Simulation summary

* Cl-transfer step from adsorbed AlCl2 to the Mo(111) surface, AlCl2* → AlCl* + Cl*: optB88-vdW//rev-vdW-DF2 (remark: this method puts whole depositions too far uphill) reaction energy for separately adsorbed reactants and products -0.27 eV
* reaction Ru(dmbd)(CO)* → Ru(dmbd)* + CO* on Ru(10-15), dmbd: 2,3-dimethylbutadiene: RPBE//rev-vdW-DF2 (remark: this method puts whole depositions too far uphill) reaction energy for separately adsorbed reactants and products 0.06 eV